Task: estimate the r2SCAN meta-GGA result for a W atom (bonded to 1 O at 2.18 Å, 10 W at 2.65 to 3.22 Å and 1 Hf at 3.69 Å; in the electrode's outer plane) in a stack of W/a-HfO$_{2}$/W junction with (110)-oriented electrodes (remark: one small model of the interface; the stack has a lower, rebuilt form).
Answer: ground-state Bader charge of W 0.24 e